{"formula": "BaSr2Ca4", "sg": "P3m1", "case": "(11-20) surface, 10.0 Å film", "xc": "HISS", "E_vac − EF [eV]": 2.64}
{"formula": "FePb2C6N6", "sg": "P-3", "case": "sheet, 2 layers", "xc": "HSE06 hybrid DFT", "calculated direct gap Eg,dir [eV]": 4.527}
{"formula": "Rb₂Cd₂OSeS", "sg": "P-1", "xc": "MACE-MPA-0 (machine-learned potential)", "speed of sound (shear waves, polycrystal) [km/s]": 1.598, "Debye temperature from elastic constants [K]": 175.8}
{"formula": "BeCdSe2", "sg": "I-42d", "case": "(110) surface, 6.0 Å film", "xc": "HSE06 hybrid DFT", "E_surf [J/m2]": 0.40}
{"formula": "Y₂Ni₁₂P₇", "sg": "P-6", "case": "phosphorus-site chlorine (Cl_{P}) (3-fold site), 1 out of 14", "xc": "r2SCAN+rVV10", "electronic DOS in a window of about ±0.4 eV centered on the Fermi energy [states/eV per atom]": 0.555}
{"formula": "Hf2NbAl", "sg": "P4/mmm", "case": "neutral Nb-on-Al antisite, 32-atom cell", "xc": "optPBE-vdW", "electronic DOS in a window of about ±0.4 eV centered on the Fermi energy [states/eV per atom]": 1.024}
{"formula": "Pd₂AuZn", "sg": "P4/mmm", "xc": "BEEF-vdW", "electronic DOS in a window of about ±0.4 eV centered on the Fermi energy [states/eV per atom]": 0.262}
{"formula": "Li2ZnSnSe4", "sg": "Pc", "case": "S substituting for Se (site 2 of 4), 1 in 16", "xc": "DFT (PBEsol)", "substitutional energy [eV]": -0.25}
{"formula": "TiMn₂Ga₅", "sg": "I4/mmm", "xc": "r2SCAN meta-GGA", "V/N [Å³/atom]": 14.5}
{"formula": "Co₂RuNiCu₃", "sg": "Amm2", "xc": "SevenNet-0 (machine-learned potential)", "modulus of rigidity (Hill average) [GPa]": 41.10, "isotropic Young's modulus in the Voigt–Reuss–Hill (VRH) scheme [GPa]": 112.9, "highest Γ-point phonon frequency of the simulation cell [cm^-1]": 253.0, "alloy formation enthalpy from the I4mm parent compounds Co₃NiCu₃ and Ru₃NiCu₃ [meV atom⁻¹]": -6.433, "isotropic Poisson ratio (VRH)": 0.374, "polycrystalline longitudinal sound velocity [km/s]": 4.651}
{"formula": "IrPt2CuAl8", "sg": "C222", "case": "neutral Cu-on-Al antisite (next to 11 Al, 2 Cu and 2 Pt), 36-atom cell", "xc": "DFT (PBEsol)", "electronic DOS in a window of about ±0.4 eV centered on the Fermi energy [states/eV per atom]": 0.399}
{"formula": "CdZnTe₂", "sg": "P-4m2", "case": "zinc-site manganese (Mn_{Zn}), 1 out of 8", "xc": "DFT (PBEsol)", "total spin moment per cell [μ_B]": 5, "maximum atom-resolved spin moment [μ_B]": 4.253}
{"formula": "Sr₆As₂PAt₃", "sg": "C2/m", "xc": "PET-MAD-S 1.6 (machine-learned potential)", "modulus of rigidity (Hill average) [GPa]": 13.42, "isotropic Young's modulus in the Voigt–Reuss–Hill (VRH) scheme [GPa]": 34.27, "highest Γ-point phonon frequency of the simulation cell [cm^-1]": 220.7, "alloy formation enthalpy from the R-3m parent compounds Sr₂PAt and Sr₂AsAt [meV atom⁻¹]": 0.464, "isotropic Poisson ratio (VRH)": 0.277, "polycrystalline longitudinal sound velocity [km/s]": 2.975}
{"formula": "Li₆PO₅Cl", "sg": "F-43m", "case": "neutral lithium vacancy (V_{Li}), 52-site supercell, all Δμ = 0 relative to the elemental phases", "xc": "r2SCAN meta-GGA", "formation enthalpy [eV]": 4.70}
{"formula": "YScZn₆", "sg": "P4/mmm", "xc": "MS1", "electronic DOS in a window of about ±0.4 eV centered on the Fermi energy [states/eV per atom]": 0.284}
{"formula": "BaPbF₆(11-20) surface", "sg": "R-3", "case": "film thickness 11.1 Å", "xc": "HSE06 hybrid DFT", "E_surf [J/m2]": 0.16}
{"formula": "V₆CrOsRu₄", "sg": "Immm", "xc": "DFT (PBEsol)", "bulk elastic modulus [GPa]": 279}
{"formula": "Sr₃Ga₂O₆(101) surface", "sg": "I4/mmm", "case": "film thickness 11.3 Å", "xc": "HSE06 hybrid DFT", "average nearest-neighbor distance [Å]": 2.066, "geometric slab thickness excluding atomic radii [Å]": 10.96, "minimum interatomic distance [Å]": 1.816}
{"formula": "RbSmSe₂(11-20) surface", "sg": "R-3m", "case": "film thickness 4.3 Å", "xc": "r2SCAN+SOC", "remark": "doubtful: it includes the strain energy of another functional's geometry", "E_surf [J/m2]": 0.42}
{"formula": "Pt₄AgPdGe₂", "sg": "Cm", "xc": "DFT (PBEsol)", "V/N [Å³/atom]": 15.2}
{"formula": "La₂Ni₃IrGe₄", "sg": "Cmm2", "xc": "rVV10", "electronic DOS in a window of about ±0.4 eV centered on the Fermi energy [states/eV per atom]": 0.687}
{"formula": "MgMnCo3O8", "sg": "C2", "case": "neutral Mn interstitial, 26-atom cell", "xc": "vdW-DF-C09", "calculated energy gap between occupied and unoccupied states [eV]": 0.000}
{"formula": "Ge₃SiC(010) surface", "sg": "Cm", "case": "film thickness 7.3 Å", "xc": "r2SCAN meta-GGA", "average nearest-neighbor distance [Å]": 2.108, "geometric slab thickness excluding atomic radii [Å]": 6.902, "minimum interatomic distance [Å]": 1.783}
{"formula": "SrAu₄Sn", "sg": "F-43m", "case": "strontium-site lanthanum (La_{Sr}), 1 out of 4", "xc": "BLYP", "remark": "doubtful", "substitutional energy [eV]": -0.24}